First-principles data

* Ta$_5$MoC$_6$ (C2/m, no. 12), 20 GPa: DFT (LDA) volume 10.1 Å3/atom
* Zr$_3$Si$_3$N$_8$ (R3, no. 146), ε$_{biax}$ = +2.4% in the (0001) plane: DFT-PBEsol volume 12.1 Å3/atom
* TaSi2CGe2 (Imm2): DFT-PBEsol volume 17.5 Å3/atom
* rhombohedral RuK2Cl3Br3 (R3m, rhombohedral), (0001) biaxial strain, ε = +3%: PET-OMat-S (machine-learned potential) volume 31.3 Å3/atom
* ZrTiN$_2$ (P4/mmm, no. 123), +1% [001] uniaxial strain: optB88-vdW volume 11.1 Å3/atom
* Pb2Ge3Si7 (Cm): SevenNet-l3i5 (machine-learned potential) volume 24.0 Å3/atom
* WIrO$_6$ (P4/mmm, no. 123), -1.2% [001] uniaxial strain: DFT-PBEsol volume 13.3 Å3/atom
* Hf$_2$WSiO$_8$ (I$\bar{4}$m2, no. 119): DFT-r2SCAN volume 11.7 Å3/atom